First-principles data

PET-OMat-S (machine-learned potential) predicts that tetragonal B1 C1 Ni4 [I422] has an energy of mixing from Ni2B and Ni2C in the I4/mcm structure of 19.14 meV/atom. BEEF-vdW predicts that tetragonal B1 C3 Ni8 [P422] (remark: doubtful: the cell and its end members may not have kept one structure) has an energy of mixing from Ni2B and Ni2C in the I4/mcm structure of 4.013 meV/atom.